Formula & Symmetry & Theory & Anisotropy field Ba from DFT-PBE [T] & Magnetic hardness factor in GGA-PBE & Theoretical maximum magnetic energy product from PBE [kJ/m³] & μ_0M (PBE) [T] \\
\hline
Fe2NiPt & P4/mmm & DFT (PBE) & 13.2 & 2.10 & 451 & 1.51 \\